First-principles data

Zr3Cu4Si2 (P-62m) / DFT (r2SCAN) / shear elastic modulus: 84 GPa / Young's modulus (Y): 213 GPa